Calculations on HgSnS2 (Amm2, orthorhombic) with r²SCAN+rVV10 yield a ρ_calc of 7.021 g/cm³, an average nearest-neighbor distance of 2.686 Å, an a-axis length of 3.946 Å, a length of lattice vector b of 3.808 Å, a c-axis length of 12.07 Å and a mean Hg-site bond distance (CN = 5) of 2.797 Å. Calculations on Pb2SnNb3O9 (Cmmm, orthorhombic) with r2SCAN yield a ρ_calc of 7.947 g/cm³, an average nearest-neighbor distance of 2.193 Å, an a-axis length of 5.730 Å, a length of lattice vector b of 17.21 Å, a c-axis length of 4.050 Å and a mean Nb-site bond distance (CN = 6) of 2.026 Å. With r2SCAN, we obtain for Hf5BSn3 (P63/mcm) a ρ_calc of 11.84 g/cm³, an average nearest-neighbor distance of 2.682 Å, an a-axis length of 8.434 Å, a c-axis length of 5.733 Å and a first-shell ⟨d⟩ at the Hf site of 2.786 Å. With r2SCAN, we obtain for InGa3P2Sb2 (I-4m2) a ρ_calc of 5.050 g/cm³, an average nearest-neighbor distance of 2.492 Å, an a-axis length of 8.361 Å and a c-axis length of 11.84 Å. With HSE06+D3, we obtain for C6N4 (P-43m, cubic) a ρ_calc of 3.335 g/cm³, an average nearest-neighbor distance of 1.419 Å, an a-axis length of 5.034 Å and a minimum distance from C to any other atom of 1.417 Å. Calculations on VRuCoAl (P4mm, tetragonal) with r2SCAN yield a ρ_calc of 7.850 g/cm³, an average nearest-neighbor distance of 2.513 Å, an a-axis length of 2.954 Å, a c-axis length of 5.767 Å and a mean Al-site bond distance (CN = 14) of 2.718 Å. With PBEsol, we obtain for EuMg2Ag4 (I4/mmm, tetragonal) a ρ_calc of 7.507 g/cm³, an average nearest-neighbor distance of 2.808 Å, an a-axis length of 7.087 Å, a c-axis length of 5.568 Å and a mean Eu-site bond distance (CN = 20) of 3.495 Å. Calculations on Sc2Ag2Cu2InGa (P-4m2) with r2SCAN yield a ρ_calc of 7.592 g/cm³ and an average nearest-neighbor distance of 2.773 Å. With r2SCAN, we obtain for Ni5SnSb (P4/mmm, tetragonal) a ρ_calc of 9.107 g/cm³, an average nearest-neighbor distance of 2.545 Å, an a-axis length of 3.724 Å, a c-axis length of 7.021 Å and a first-shell ⟨d⟩ at the Ni site of 2.598 Å. Calculations on In2Al4As5P (P3m1, trigonal) with r2SCAN yield a ρ_calc of 4.251 g/cm³, an average nearest-neighbor distance of 2.479 Å, an a-axis length of 4.074 Å, a c-axis length of 20.19 Å and a mean In-site bond distance (CN = 4) of 2.579 Å. With r²SCAN+D3(BJ), we obtain for C2H6Te6 (P21/c, monoclinic) a ρ_calc of 4.397 g/cm³, an average nearest-neighbor distance of 1.688 Å, an a-axis length of 10.18 Å, a length of lattice vector b of 3.703 Å, a c-axis length of 16.29 Å and a β angle of the conventional unit cell of 101.7 deg. Calculations on CoRuAgCu (Pmm2, orthorhombic) with r2SCAN yield a ρ_calc of 10.09 g/cm³, an average nearest-neighbor distance of 2.578 Å, an a-axis length of 2.650 Å, a length of lattice vector b of 4.569 Å, a c-axis length of 4.506 Å and a mean Ru-site bond distance (CN = 12) of 2.686 Å.